First-principles data

aqueous Al-Sb scission with HCl as the etching species (Al(OH)2(H2O)-SbH2 cluster for AlSb), 1 M pre-complexed etchant, +3 explicit H2O, new metal-ligand bond forms first | PBE0-D3(BJ)/SMD//B3LYP-D4 (remark: this method missed its lab check; includes the metal's uptake of water; the metal may hold too few waters) | G_rel of the reactant complex (RC) at 25 °C, with the infinitely separated reactants set to zero: -21.2 kJ/mol | activation free energy from the separated reactants to the first transition state (Al–Cl bond formation) at 25 °C: -7.8 kJ/mol | relative free energy ΔG of IM1 at 25 °C (bond still intact, new ligand other than water at the metal centre, separated reactants taken as zero): -31.7 kJ/mol | ΔG‡(TS2) with respect to the separated reactants for Al–Sb bond scission at 25 °C: 7.3 kJ/mol | Gibbs energy of the second intermediate relative to the separated reactants (with the bond broken and a new group other than water on the metal, 25 °C): -11.1 kJ/mol | relative Gibbs energy of the third transition state (hydrogen transfer, 25 °C, separated reactants = 0): -10.6 kJ/mol